* SnMgTh (I4/mmm): r2SCAN reflectivity (450 nm) 52 %, reflectivity (550 nm) 52 %, reflectivity (633 nm) 52 %, reflectivity (650 nm) 52 %
* AuPdRhBa6 (P-31c): r2SCAN electronic density of states at the Fermi level N(E_F) 0.60 per eV per atom
* CuPtFe2 (I4/mmm): r2SCAN n(Fe 3d) per atom summed over filled states 6.6, normalized first moment of the occupied Fe 3d projected density of states about E_F -3.16 eV, n(Pt 5d) per atom summed over filled states 9.1, normalized first moment of the occupied Pt 5d projected density of states about E_F -4.05 eV, n(Cu 3d) per atom summed over filled states 9.7, normalized first moment of the occupied Cu 3d projected density of states about E_F -3.38 eV
* Sn5Mn3Li4O16 (Cm): r2SCAN+U total magnetic moment per atom 0.2 μ_B/atom
* AgB2F8 (C2/m): r2SCAN+rVV10 shifted to the HSE06 gap zero-frequency electronic refractive index 1.54, high-frequency dielectric constant 2.39, index of refraction at 589 nm 1.59, Δn(λ → ∞) 0.268, birefringence Δn at 589 nm 0.346, reciprocal dispersive power 14
* SrPd2AuGe (P4/nmm): r2SCAN ħω_p (intraband, unscreened) 4.10 eV, minimum unscreened ħω_p over polarizations 3.65 eV, lowest plasmon frequency 9.56 eV, localized surface plasmon resonance quality factor −ε_1/ε_2 at 633 nm 0.28, opaque-surface solar absorptance α_sol 42 %, visible light transmittance of a 10 nm film 29 %
* CeNi2F8 (C2/m): r2SCAN+U calculated electronic band gap 1.0 eV
* ZnScYLa (P4mm): r2SCAN free-carrier plasma frequency 3.68 eV, √⟨v_F²⟩ 4.53 ×10⁵ m/s, λ × ρ_0 17.2 ×10⁻¹⁶ Ω m², min. plasma freq. 0.73 eV, maximum plasma energy ħω_p 4.48 eV, ρλ product along the best axis 11.7 ×10⁻¹⁶ Ω m²
* NbIr6Zn5 (Cmmm): r2SCAN cell volume per atom 14 Å³/atom
* beta-U2N3: r2SCAN reflectivity (450 nm) 38 %, reflectivity (550 nm) 33 %, reflectivity (633 nm) 27 %, reflectivity (650 nm) 26 %
* AlIr2Mg2 (P4/mbm): r2SCAN absolute value of eQV_zz/h at the aluminum nucleus 23.4 MHz, frequency of the uppermost Al NQR line 7.02 MHz
* Mn4Sb3Te (P-6m2), 121Sb Mössbauer spectrum: r2SCAN ⟨δ⟩ relative to InSb -0.14 mm/s